N_O-H complex near the a-Al2O3/a-In3GaZn2O8 interface (0.1 Å into the a-In3GaZn2O8 from interface 1) was studied in r²SCAN (remark: one site in one model; one charge is only metastable; the glass itself may hold the carrier; the passivant doesn't stay bonded at the defect; includes a wider rearrangement of the stack; an unsure charge correction; its depth differs with its charge; the same calculation in HSE06 missed its lab check), where its transition level above valence band of amorphous In3GaZn2O8 (+6/+5) equals -0.10 eV. Within r²SCAN, N on O's site near the interface of amorphous HfO2 on amorphous In3GaZn2O8 (0.5 Å into the amorphous In3GaZn2O8 from interface 1, at a site bonded to 1 Ga + 1 Hf + 1 Zn) (remark: one site in one model; the glass itself may hold the carrier; includes a wider rearrangement of the stack; not converged with the cell's size; the same calculation in HSE06 missed its lab check) is found to have a transition level above valence band of amorphous In3GaZn2O8 (+5/0) of 0.64 eV.